Computed values

At the r2SCAN level, the NaLi3BaB6O12(0001) surface in #148 (top layer Ba, then 3 O, from the bulk band edges) shows an ionisation energy of 4.97 eV.